Calculations on the (20-1) surface of Sb2TeS6 (C2/m) with r2SCAN+D4 yield a specific surface energy of 0.13 J/m^2. Calculations on Zr2CH(0001) (#156) with r²SCAN yield a specific surface energy of 1.28 J/m^2. With r²SCAN, we obtain for the (221) surface of B2 MgAu (Pm-3m) a specific surface energy of 1.03 J/m^2. With r²SCAN, we obtain for the (221) surface of Mg2Pt5Ge (Cmmm) a specific surface energy of 1.49 J/m^2. With r²SCAN, we obtain for Ca8Pt7SnF48(01-12) (#148) a specific surface energy of 0.38 J/m^2. With r²SCAN, we obtain for Ga16Al16As31N(010) (#42) a specific surface energy of 0.76 J/m^2. Calculations on Mg2Co3Si(21-31) (#166) with r²SCAN yield a specific surface energy of 1.89 J/m^2. With r²SCAN, we obtain for HfZr3O(2-1-13) (#148) a specific surface energy of 2.05 J/m^2. Calculations on the (001) surface of Zn16Si16Sb31P (C2) with r²SCAN yield a specific surface energy of 0.66 J/m^2. Calculations on Ba8W7MoN24(100) (#1) with r²SCAN (remark: may be polar) yield a specific surface energy of 0.88 J/m^2. With r²SCAN, we obtain for BaMg7Cd24Te32(100) (#42) a specific surface energy of 0.28 J/m^2. Calculations on MnFe8(210) (#139) with r²SCAN yield a specific surface energy of 2.51 J/m^2. With r²SCAN, we obtain for Sr7Au5(001) (#12) a specific surface energy of 0.52 J/m^2. Calculations on the (112) surface of V20FeSi4C7 (Cmm2) with r²SCAN yield a specific surface energy of 2.82 J/m^2. With r²SCAN, we obtain for the (311) surface of Zr2Ni21B6 (Fm-3m) (no spin) a specific surface energy of 2.63 J/m^2. With r²SCAN, we obtain for Sc4ZrN4(0001) (#166) a specific surface energy of 1.63 J/m^2. With r²SCAN, we obtain for the (201) surface of Mn9Ga7 (P4mm) a specific surface energy of 1.43 J/m^2. With r²SCAN, we obtain for c-trizirconium tetranitride(321) (#220) a specific surface energy of 1.98 J/m^2. With r²SCAN, we obtain for the (-121) surface of Ba7TiW8O32 (P1) (remark: may be polar) a specific surface energy of 0.52 J/m^2. With r²SCAN, we obtain for Ba3InAs3(100) (#62) a specific surface energy of 0.33 J/m^2. Calculations on niobium hemicarbide(101) (#62) with r2SCAN+rVV10 yield a specific surface energy of 3.19 J/m^2. With r²SCAN, we obtain for the (131) surface of Zr4SiN2 (Cmcm) a specific surface energy of 1.84 J/m^2. Calculations on mitrofanovite Pt3Te4(0001) with r2SCAN+D4 yield a specific surface energy of 0.29 J/m^2. Calculations on Y3Mg2Pd3(133) (#63) with r²SCAN yield a specific surface energy of 1.10 J/m^2. With r²SCAN, we obtain for TaWB2(001) (#38) a specific surface energy of 2.99 J/m^2. Calculations on UCoNi(110) (#74) with r²SCAN yield a specific surface energy of 1.96 J/m^2. Calculations on CaMg14FeO16(010) (#47) with r2SCAN+U+rVV10 yield a specific surface energy of 1.10 J/m^2. With r²SCAN, we obtain for DyRhBi(20-21) (#189) a specific surface energy of 0.94 J/m^2. Calculations on Ba8Sr7Bi8In8IrO48(010) (#1) with PBEsol yield a specific surface energy of 0.86 J/m^2. Calculations on WMoB(110) (#69) with r²SCAN yield a specific surface energy of 3.42 J/m^2. Calculations on CaZrMo(PO4)3(10-14) (#161) with r2SCAN+U yield a specific surface energy of 0.85 J/m^2. Calculations on K2Y4Cu4Se9(101) (#12) with r²SCAN yield a specific surface energy of 0.49 J/m^2.